* Mn_Co substitutional defect at the Σ9 (221)/[1-10] symmetric tilt GB in fluorite CoSi$_{2}$, solute coverage 0.79 atoms/nm²: r2SCAN (remark: a lower, rearranged form isn't counted; the functionals differ on the solute's moment) μ(Mn solute) 1.93 μ_B